Calculated properties

GGA-PBEsol predicts that Nb3WO8 (Immm, orthorhombic) has a volume of 11.5 Å³/atom. GW (G₀W₀@PBE) predicts that anatase (TiO2) (+3% equibiaxial strain in (001), other strain components zero) has a computed smallest direct gap of 3.691 eV. In experiments on unstrained TiO2 (anatase, I41/amd), the smallest direct gap is 3.5 eV. PBE0@PBE gives LaYO3 (P21/m, monoclinic) a computed smallest direct gap of 6.701 eV. SevenNet-0 (machine-learned potential) predicts that cubic PbZrO3 (Pm-3m, cubic) has an energy relative to the Pbam structure of 57.28 meV/atom. DFT-LDA predicts that Sn2S3Se (P3m1, trigonal) (lattice fixed to that of W2S3Se) has a density of states within about 0.2 eV of the Fermi level of 0.487 states/eV per atom. HSE06@PBE gives a nanosheet of In2TaNbP4Br4 (remark: doubtful) an ionization potential of 6.08 eV. B3LYP predicts that rhombohedral BaTiO3 has a computed smallest direct gap of 4.819 eV. As measured, BaTiO3 (tetragonal, P4mm) has a smallest direct gap of 3.05 eV (single crystal, 298 K, from k^2 extrapolation, optical absorption edge). DFT-LDA gives a nanosheet of SnO (uniaxial Δa/a0 = +3%, with a the shortest lattice vector) an ionization potential of 5.65 eV. HSE gives Li3Co2NiO6 (C2/m, monoclinic) (under biaxial strain of +1.6% in the (001) plane) a largest spin moment on one atom of 0.899 μB. GGA-PBEsol predicts that HfCoNi2Si4 (Pm, monoclinic) has a formation energy of -0.54 eV/atom. GGA-PBE gives VSiC2 (P3m1, trigonal) a density of 3.861 g/cm³, a mean distance to the nearest neighbour of 1.914 Å, a lattice constant a of 3.114 Å, a lattice constant c of 15.83 Å and a mean distance from the V site to its 4 nearest neighbours of 1.965 Å. GGA-PBE predicts that ScMo2Cr (P2/m) has a transverse speed of sound in a polycrystal of 2.715 km/s and an elastic Debye temperature of 362.5 K. r2SCAN+rVV10 gives Mo3ReS4Se4 (P3m1, trigonal) a density of states within about 0.4 eV of the Fermi level of 0.260 states/eV per atom. GGA-PBE predicts that a nanosheet of CaSn3O4 has a computed smallest direct gap of 1.796 eV. SevenNet-0 (machine-learned potential) predicts that Sr2HfTiO6 (I4/m) has a volume of 13.1 Å³/atom. RPBE predicts that MgCdSe2 (R3m, rhombohedral) (under biaxial strain of -0.5% in the (10-10) plane) has a volume of 29.3 Å³/atom. PET-OMat-S (machine-learned potential) gives Co3Ni3Cd2N2 (P4mm, tetragonal) a volume of 11.5 Å³/atom. GGA-PBE predicts that Hf3Zr2S10 (C2/m) (-1% uniaxial strain along [010]) has a computed smallest direct gap of 0.964 eV. DFT-LDA gives a nanosheet of AlCoP2S6 a magnetic moment of 0.20 μB/atom. PET-OMat-S (machine-learned potential) predicts that TaMoCo6 (P4/mmm, tetragonal) has a formation energy of -0.13 eV/atom. GGA-PBEsol predicts that LaGa2 (P6/mmm, hexagonal) (under biaxial strain of -0.5% in the (0001) plane) has a lattice constant a of 4.275 Å, a lattice constant c of 4.383 Å, a density of 6.663 g/cm³, a mean distance to the nearest neighbour of 2.746 Å, a shortest distance from La to its first shell of neighbours of 3.301 Å and a longest distance from La to its first shell of neighbours of 3.301 Å. In experiments on unstrained LaGa2 (AlB2 type, P6/mmm), a = 4.32, c = 4.4 Å. PET-MAD-S 1.6 (machine-learned potential) predicts that WTiO4 (I-4m2, tetragonal) (remark: without LO-TO splitting) has a highest zone-center phonon of 616 cm-1. r²SCAN predicts that AlSb (Cm, monoclinic) (initial space group Cm) (remark: doubtful: it includes the strain energy of another functional's geometry) has an energy relative to the P1 structure of -5.43 meV/atom. DFT-LDA gives Mo4S5Se3 (Pm, monoclinic) (Pm configuration, 50% heteroatomic pairs) a volume of 18.0 Å³/atom. GGA-PBE gives Hf9Mo3CrGa (P63/mmc, hexagonal) a volume of 19.8 Å³/atom. LAK predicts that AgH4GaO4 (P2/m, monoclinic) has a hole mass (harmonic mean over directions) of 2.622 m_e. HSE06@PBE gives ZnHgI4 (P-4m2, tetragonal) (ε_[100] = -0.8%, uniaxial) a computed smallest direct gap of 2.485 eV. GGA-PBEsol predicts that Rb2PbCl6 (Fm-3m) has a Poisson's ratio (Hill average) of 0.286, a longitudinal speed of sound in a polycrystal of 2.419 km/s, a transverse speed of sound in a polycrystal of 1.324 km/s and an elastic Debye temperature of 142.4 K. WC predicts that rutile WO2 (P42/mnm) (on the lattice of IrO2) has a density of states within about 0.2 eV of the Fermi level of 0.867 states/eV per atom. GGA-PBEsol predicts that VWMoSi6 (Fmm2, orthorhombic) has a volume of 13.1 Å³/atom. GGA-PBE gives Hg4SeTe3 (P-43m) (-3.6% uniaxial strain along [111], other dimensions held) (remark: without LO-TO splitting) a highest zone-center phonon of 149 cm-1. GGA-PBEsol gives a nanosheet of In2SeS (in-plane uniaxial ε = +1%, ⊥ shortest lattice translation) an ionization potential of 6.15 eV.